Er in P63/mmc
functional: RPBE
remark: 4f moments left out
spin moment at the Er site: 0.00 μB
measured: ordered moment 9 μB (hcp, for Er, neutron diffraction)